Crystal; Symmetry; Case; Functional; Result
Ta18AgGe11; C2; (31-1) surface; r2SCAN; specific surface energy 1.86 J/m^2
Cu2B2SeS3; C2, No. 5; -; HSE06; "theoretical direct band gap 2.57 eV; theoretical band gap including spin-orbit coupling 2.56 eV"
Hg3TeS2; C2, No. 5; carriers: holes; HSE06; "HSE06 hole effective mass along the lightest direction 0.40 m_0; m_h* in the heaviest direction (HSE06) 4.43 m_0; assured valence-band density of states effective mass at the HSE06 level 0.77 m_0; valence band complexity factor N_v*K* from HSE06 1.2; assured hole Fermi surface complexity factor (HSE06) 1.2; min[E_VB1(k) − E_VB2(k)] for the top two valence bands near the VBM (HSE06) 0.27 eV"
K2TeO3; P-3; -; r2SCAN; "density ρ 3.50 g/cm^3; ΔE vs. competing phases -104 meV per atom; cohesive energy (E_coh) 3.72 eV/atom"
marcasite-type ruthenium ditelluride; Pnnm, No. 58; -; r2SCAN; magnetic moment per atom 0.00 Bohr magnetons per atom
Ga2Bi5O12; C2/m, No. 12; -; r²SCAN+rVV10; formation energy from the elements -1.43 eV/atom
TiV2C2; R-3m; (01-18) surface; r2SCAN; specific surface energy 2.48 J/m^2
Mg7BeGa16Si8As32; I-42m; -; r²SCANh; volume per atom 22.7 Å3/atom
AlGe; Pbca, No. 61; -; r2SCAN; magnetic moment per atom 0.00 Bohr magnetons per atom
CuKO; I4/mmm, No. 139; -; derived from HSE06, and from the study of self-trapping (r²SCAN, with the carrier's self-interaction removed), with any spin-orbit correction; theoretical separation of the self-trapped hole level from the CBM (any SOC correction included in the gap) 2.36 eV
V7RhAg8F48; R-3, No. 148; -; r2SCAN; volume per atom 13.9 Å3/atom
Cs2S3; Cmc21; start: r²SCAN; G0W0@r²SCAN; "G0W0-corrected r2SCAN minimum direct band gap 3.44 eV; G₀W₀/r²SCAN gap difference E_g(direct) − E_g(fundamental) 0.05 eV"